## CsRbPtI6 [F-43m]
PET-MAD-S 1.6 (machine-learned potential) results
volume: 41.4 Å³/atom

## ordered Sn0.25Si0.25Ge0.5 [P-4m2]
PET-MAD-S 1.6 (machine-learned potential) results
volume: 24.9 Å³/atom